DFT results

crystal & symmetry & system & functional & result \\
\hline
MgCd3Se4 & C2/m & +2% uniaxial strain along [100] & CHGNet 0.3.0 (machine-learned potential) & energy relative to the unstrained structure 0.814 meV atom⁻¹; uniaxial stress (tension positive) 0.544 GPa \\
RuIn3 & P42/mnm & +0.75% biaxial strain in the (110) plane & DFT (PBEsol) & energy relative to the unstrained structure 1.159 meV atom⁻¹; average in-plane normal stress (+ tensile, − compressive) 1.307 GPa \\